Task: estimate the r2SCAN+rVV10 result for C8H7CuIN3 (#2).
Answer: shear modulus of elasticity 5.8 GPa, Young modulus 15.3 GPa, Poisson's ratio (μ) 0.33, density ρ 2.51 g/cm^3, bulk modulus (K) 15.1 GPa and universal anisotropy factor A_U 2.6